Calculated properties

With DFT-r2SCAN, we obtain for zinc-blende CdTe (space group F-43m) (+1% biaxial strain in the (110) plane) a lowest optical phonon frequency at Γ (imaginary shown as negative) of 132.4 cm⁻¹, an isotropic average of the lattice thermal conductivity tensor at room temperature of 6.232 W/mK and an orientation-averaged phonon thermal conductivity at room temperature for isotopically pure material of 6.353 W/mK. In the lab, unstrained CdTe (cubic, F-43m) shows a thermal conductivity of 6.3 W/(m K) (300 K). With PBEsol+DMFT, we obtain for orthorhombic nickel antimonide (Ni5Sb) (space group Cmmm) a maximum PM-phase persistent d-shell moment of 0.175 μ_B, a maximum short-time (τ = 0) d-shell moment of 1.007 μ_B and a quasi-particle mass in units of the bare band mass of 1.736. Calculations on Ge2N2O (space group Cmc21) (+1.6% biaxial strain in the (001) plane, other dimensions held) with DFT-HSE06 yield a calculated minimum direct energy gap of 4.308 eV. With DFT-HSE06, we obtain for orthorhombic strontium nickel silicide (Sr2NiSi3) (space group Pmm2) a θD from the mean sound velocity of 404.5 K. Calculations on LaY3Sb2Se2 (space group Pm) (-1.5% biaxial strain in the (100) plane) with DFT-PBEsol yield a lowest optical phonon frequency at Γ (imaginary shown as negative) of 63.04 cm⁻¹. Calculations on tetragonal potassium calcium antimonide (KCa4Sb3) (space group P4/mmm) with DFT-HSE06 yield a mean atomic volume of 41 Å^3/atom. With DFT-r2SCAN, we obtain for rhombohedral ordered Cd0.75Zn0.25S0.25Te0.75 (space group R3m) (+1.5% (11-20) biaxial strain) a lowest optical phonon frequency at Γ (imaginary shown as negative) of 25.80 cm⁻¹. Calculations on Rb2MnPbS4 (space group I-42m) with r2SCAN+rVV10 (remark: not the ground state; doubtful: it includes the strain energy of another functional's geometry) yield a ΔHf of -1.0 eV atom⁻¹. Calculations on tetragonal barium silver oxide (Ba2AgO4) (space group I4/mmm) with DFT-PBEsol yield a compression modulus of 104 GPa. Calculations on orthorhombic intermetallic WPt (space group Pmma) with DFT (LDA) yield an avg. Fermi velocity vF of 4.088 10⁵ m/s, a Hill-averaged shear modulus GH of 169.0 GPa, a VRH Young's modulus of 435.2 GPa, a Poisson's ratio νH in the Hill approximation of 0.287, a longitudinal wave velocity of the polycrystalline aggregate of 5.154 km s⁻¹ and a transverse wave speed cT in a polycrystalline solid of 2.815 km s⁻¹. Calculations on Ag2In2Se3Te (space group C2) with r2SCAN+D3(BJ)-ATM yield a mean atomic volume of 29 Å^3/atom. With RPA@PBEsol, we obtain for Y4FeRuNi2 (space group I4/mmm) (remark: doubtful: it includes the strain energy of another functional's geometry) a ΔHf of -0.2 eV atom⁻¹.